compound	space group	case	functional	remark	result
cubic BN	-	Cu on the B site	HSE06	-	distance from the Cu atom to its nearest neighbour, N (charge -2) 1.83 Å; displacement of the Cu atom from the lattice site (charge -2) 0.01 Å
sinoite (disilicon dinitride oxide)	-	Cu_Si defect	r²SCAN	-	distance from the Cu atom to its nearest neighbour, N (charge -3) 1.93 Å; displacement of the Cu atom from the lattice site (charge -3) 0.11 Å
orthorhombic tritantalum pentanitride (Ta₃N₅)	Cmcm, orthorhombic	Cu_Ta defect, site 8f (6 × N, mean bond length 2.09 Å)	DD-RSH-CAM	-	distance from the Cu atom to its nearest neighbour, N (charge +2) 1.92 Å; displacement of the Cu atom from the lattice site (charge +2) 0.55 Å; distance from the Cu atom to its nearest neighbour, N (charge +1) 1.89 Å; displacement of the Cu atom from the lattice site (charge +1) 0.52 Å; distance from the Cu atom to its nearest neighbour, N (charge -3) 1.98 Å; displacement of the Cu atom from the lattice site (charge -3) 0.15 Å
monoclinic yttrium aluminum nitride YAl₃N₄	Cm, monoclinic	Cu_Y defect, ordered phase of the alloy	HSE06	-	distance from the Cu atom to its nearest neighbour, N (charge -1) 1.93 Å; displacement of the Cu atom from the lattice site (charge -1) 0.09 Å; distance from the Cu atom to its nearest neighbour, N (charge -2) 2.07 Å; displacement of the Cu atom from the lattice site (charge -2) 0.12 Å
wurtzite GaN	P63mc	interstitial Cu	r²SCAN	this charge state isn't settled	distance from the Cu atom to its nearest neighbour, N (charge +2) 1.96 Å